MnFePtCo (P4mm) by PBEsol => ΔHf -0.08 eV/atom
Mg3SeTe2 (P3m1) by LDA => Debye temperature ΘD from the average sound velocity 204.1 K
BaAlBO3F2 (P-62c), -1.5% [0001] uniaxial strain by WC => me* 0.45 m_0
monoclinic zirconium oxide, +2% [001] uniaxial strain by LDA => strain energy Es 2.152 meV/atom, longitudinal stress in uniaxial tension (+) or compression (−) 3.570 GPa